Calculated properties

| compound | symmetry | system | theory | remark | result |
|---|---|---|---|---|---|
| Ca2BiSbO6 | C2/m | in the unit cell of Ca2InSbO6 | SevenNet-0+D3(BJ) (machine-learned potential) | - | lowest Γ-point phonon frequency excluding acoustic modes (imaginary reported as negative) -90.85 cm-1 |
| CsK2LiCl4 | Cmmm | - | DFT (r2SCAN) | - | volumetric mass density 2.525 g cm⁻³; average nearest-neighbor distance ⟨dNN⟩ 2.931 angstrom; cell length a 8.919 angstrom; unit cell dimension b 12.31 angstrom; c-axis lattice parameter 4.312 angstrom; average distance from K to its 6 nearest neighbors 3.115 angstrom |
| MgZrIrIn | F-43m | under biaxial strain of +1.5% in the (001) plane | r2SCANh | - | mean atomic volume 18.0 Å³/atom |
| ordered Mg0.5Cd0.5Te | P4/mmm | - | rev-vdW-DF2 | without LO-TO splitting | top zone-centre optical mode 146 cm-1 |
| beta-bismuth(III) arsenate | - | - | HSE06@PBE | - | computed lowest direct bandgap 4.357 eV |
| Lu2CrO6 | I-42m | +3% shear strain between [110] and [001] | DFT (r2SCAN) | - | E_strain 0.966 meV per atom; shearing stress 0.801 GPa |
| Hg4SiGe3Te4 | P3m1 | - | r2SCAN+rVV10 | - | volumetric mass density 8.039 g cm⁻³; average nearest-neighbor distance ⟨dNN⟩ 2.802 angstrom; cell length a 8.273 angstrom; average distance from Ge to its 6 nearest neighbors 2.889 angstrom; average distance from Si to its 6 nearest neighbors 2.797 angstrom |
| Pb2SiGe3 | Cm | - | DFT (r2SCAN) | metallic, and in good metals electrons carry most of the heat; the lattice part leaves out scattering by electrons, so may be too high | lowest Γ-point phonon frequency excluding acoustic modes (imaginary reported as negative) 41.34 cm-1; Tr(κL)/3 at room temperature 10.20 W m⁻¹ K⁻¹; orientation-averaged phonon thermal conductivity at room temperature for isotopically pure material 10.41 W m⁻¹ K⁻¹ |
| CuPS3 | P42/mnm | +2.4% axial strain in the [001] direction | DFT-PBEsol | without LO-TO splitting | top zone-centre optical mode 556 cm-1 |
| Sn3S2Se4 | P3m1 | -0.5% uniaxial strain along [0001] | SevenNet-l3i5+D3(BJ) (machine-learned potential) | - | mean atomic volume 24.9 Å³/atom |
| CsK2Au3Bi2 | R-3m | - | LAK | - | mean atomic volume 35.8 Å³/atom |
| InNiO2 | C2/m | - | hybrid DFT (HSE06) | doubtful: this method may have relaxed the cell to another structure than the given one | electronic density of states near the Fermi level (within about 0.4 eV) 0.068 states/eV per atom; spin polarization P close to the Fermi level 71.00 % |
| RbHS (rubidium hydrogen sulfide) | Cmcm | under biaxial strain of -1% in the (001) plane | DFT (r2SCAN) | - | mean atomic volume 25.6 Å³/atom |
| Ti2WIn | P4/mmm | +3% strain along the [110] axis, no transverse cell relaxation | DFT-PBEsol | without LO-TO splitting | top zone-centre optical mode 282 cm-1 |
| AlGa2PAs2 | I-4m2 | - | DSH | - | computed band-gap energy 2.25 eV |
| Ga4AlBN6 | R3 | at 6 GPa | PET-OMAD-S (machine-learned potential) | - | lowest Γ-point phonon frequency excluding acoustic modes (imaginary reported as negative) 156.7 cm-1 |